{"formula": "Zr₄Al₃C₆", "sg": "P6₃/mmc, No. 194", "xc": "DFT-r2SCAN", "DOS(E_F)/(mean DOS on the fuller side)": 0.374, "average density of states on the fuller side [per eV per atom]": 0.19}